Simulation summary

Q: What does PBEsol on HSE06 geometries give for the Ca–Zn complex (Ca$_\text{Al}$–Zn$_\text{Al}$) in AlN (charge -1, spin 1/2, about Cs symmetry, nucleus: Ca with 5 N at 2.18 to 2.89 Å, part of the defect, 2.19 Å from the atom with the most spin)?
A: The ⁴³Ca quadrupolar coupling constant C$_Q$ is -1.80 MHz and the Voronoi spin population of the atom is 0.039 electrons.